DFT results

At the r²SCAN+rVV10 level, Si2Cl6 adsorbed on bare β-Si3N4(0001) (coverage 0.67 per nm², intact) (remark: partly dissociated, with a bond stretched by over 18%; the surface is metastable, as it has a lower form; at best metastable, as a reacted form is lower in r2SCAN+rVV10) shows a shortest bond from adsorbate Cl to surface Si of 2.08 Å, a shortest bond from adsorbate Si to surface N of 1.75 Å, a largest change in d(Si–Cl) from the free to the adsorbed molecule of 0.451 Å and a largest change in Si–Si bond distance upon adsorption of 0.090 Å. According to rev-vdW-DF2, atomic Cl adsorbed on Co/Si-terminated CoSi(100) precovered with 2.6 acac per nm² (1.56 nm² cell, acac: acetylacetonate) has a shortest Cl–Si bond length between adsorbate and surface of 2.29 Å and a shortest Cl–Co bond length between adsorbate and surface of 2.42 Å. According to rev-vdW-DF2, Cl(ads) on Mo3Si(110) (Si termination, N precoverage 11.8 nm⁻²) (1.35 nm² cell) (remark: the surface itself rearranges; the layer rearranges into a higher form than its reference, and a lower one may exist; the layer has a lower arrangement that the search missed; may include a further rebuilding of the surface) has a shortest Cl–Si bond length between adsorbate and surface of 2.04 Å.